compound	space group	system	theory	remark	calculated energy gap [eV]	observed
In2GaP3	P3m1	-2.25% biaxial strain in the (0001) plane	HSE06	-	1.51	-
Al2O3	R3m	+1.2% biaxial strain in the (10-10) plane	PBEsol	-	3.96	unstrained Al2O3 (α, R-3c): band gap 8.8 eV (300 K)
GaBr2I	P63/mmc, #194	-1% biaxial strain in the (11-20) plane	LDA	doubtful: it relaxed to a cell whose proportions differ from the given one's by over 8%	0.28	-
BeH2	I-42d	-1.2% uniaxial strain along [100]	RS-DDH	-	6.90	-
Ti3NbIn2	P4/mmm	at 10 GPa	HISS+SOC	-	0.00	-
HfSi2C3	Imm2, #44	-	RS-DDH+SOC	-	1.15	-
rubidium gold copper selenide (Rb2AuCuSe2)	C2/m, #12	-	GW (G0W0 from HSE06)	-	2.73	-
Y2SbTe	P4/mmm, #123	-	HSE06	-	0.00	-
yttrium rhodium telluride (YRhTe)	F-43m, #216	-	LDA	-	0.45	-
Ga2AlB2P5	R3m	-	HISS	-	1.70	-
gallium tin selenide (GaSnSe3)	P-31m, #162	-	HSE06+D3(BJ)	-	0.55	-
SnHgSeTe	P-6m2, #187	-	LDA	-	0.00	-
scandium zirconium telluride (ScZrTe)	P4/nmm, #129	-	HSE06	-	0.00	-
tin chloride (SnCl2)	C2/m, #12	-	r²SCAN	-	2.30	SnCl2 (Pnma): band gap 3.9 eV
francium yttrium oxide (FrYO2)	P63/mmc, #194	-	HSE06	-	3.98	-
K2HfCl2I4	C2/m, #12	+2.4% uniaxial strain along [001]	LAK	-	2.63	-
tin lead silicide (Sn5Pb3Si2)	Cm, #8	on the lattice of Sn5Ge3Si2	HSE06	-	0.00	-
Hf2RuCu	Fm-3m	+1.6% uniaxial strain along [110]	r²SCAN	-	0.00	-
MgLaScCd intermetallic	F-43m, #216	-1% uniaxial strain along [100]	HSE06	-	0.00	-
Na2Rh intermetallic	Fm-3m, #225	at 2 GPa	r²SCAN	-	0.00	-
Sc2CuIn intermetallic	P4/mmm, #123	-	LDA	-	0.00	-
BaHgGa2Al intermetallic	I-4m2, #119	on the lattice of BaZnGa2Al	HSE06	-	0.00	-
ordered ZnS0.5Se0.25Te0.25	Cm, #8	-	M11	-	6.93	-
ordered ZnBr1.75Cl0.25	Fmm2, #42	-	rSCAN	-	3.55	-